crystal & system & functional & remark & result \\
\hline
thermal ALD of NiAl on Al/Ni-terminated NiAl(110) from NiCp(NO), then Al(CH3)3, then H2 & doses: 10 Pa for 2 s then 100 Pa for 10 s then 100 Pa for 10 s, with 5 s purges & a mean-field microkinetic model on rev-vdW-DF2 (worse than guessing on published processes) & this model missed its lab check; the model has no sink for the precursor's carbon, so any that stays limits growth; saturation is unsure, as dense layers rebuild the surface; no growth of NiAl, with solid Al2O3 favoured; that may be false, as this functional puts deposition too far uphill; not yet steady & net number of Al atoms deposited per unit area per cycle at 200 °C 0.0081 atoms/nm²; net number of Ni atoms deposited per unit area per cycle at 200 °C 0.00 atoms/nm²; net number of Al atoms deposited per unit area per cycle at 300 °C 0.032 atoms/nm²; net number of Ni atoms deposited per unit area per cycle at 300 °C 0.020 atoms/nm² \\
thermal ALD of RuAl on Al-terminated RuAl(100) from Ru(dmbd)(CO)3, then Al(CH3)3, then H2 & doses: 10 Pa for 2 s then 100 Pa for 10 s then 100 Pa for 10 s, with 5 s purges, dmbd: 2,3-dimethylbutadiene & a mean-field microkinetic model on rev-vdW-DF2 (worse than guessing on published processes) & this model missed its lab check; growth from the precursor alone may be false; the model has no sink for the precursor's carbon, so any that stays limits growth; no growth of RuAl, with solid Al2O3 favoured; that may be false, as this functional puts deposition too far uphill; not yet steady & net number of Al atoms deposited per unit area per cycle at 300 °C 0.035 atoms/nm²; net number of Ru atoms deposited per unit area per cycle at 300 °C 0.00 atoms/nm² \\
thermal ALD of CoAl on Al/Co-terminated CoAl(110) from Co(EtCp)2, then AlI3, then H2 & doses: 10 Pa for 2 s then 100 Pa for 10 s then 100 Pa for 10 s, with 5 s purges & a mean-field microkinetic model on RPBE//rev-vdW-DF2 (worse than guessing on published processes) & this model missed its lab check; the model has no sink for the precursor's carbon, so any that stays limits growth; no growth of CoAl; that may be false, as this functional puts deposition too far uphill & net number of Al atoms deposited per unit area per cycle at 400 °C -0.028 atoms/nm²; net number of Co atoms deposited per unit area per cycle at 400 °C -0.028 atoms/nm² \\
thermal ALD of IrAl on Al/Ir-terminated IrAl(110) from IrCp(CO)2, then Al(C2H5)3 & doses: 10 Pa for 2 s then 100 Pa for 10 s, with 5 s purges & a mean-field microkinetic model on r2SCAN+rVV10//rev-vdW-DF2 (worse than guessing on published processes) & this model missed its lab check; the model has no sink for the precursor's carbon, so any that stays limits growth; no growth of IrAl, with solid C favoured; that may be false, as this functional puts deposition too far uphill & net number of Al atoms deposited per unit area per cycle at 100 °C 0.00 atoms/nm²; net number of Ir atoms deposited per unit area per cycle at 100 °C 0.00 atoms/nm²; net number of Al atoms deposited per unit area per cycle at 300 °C 0.00 atoms/nm²; net number of Ir atoms deposited per unit area per cycle at 300 °C 0.00 atoms/nm²; net number of Al atoms deposited per unit area per cycle at 400 °C 0.00 atoms/nm²; net number of Ir atoms deposited per unit area per cycle at 400 °C 0.00 atoms/nm² \\